First-principles data

According to GGA-PBEsol, BiSbO4 (Cmmm) has a bulk modulus of 155 GPa.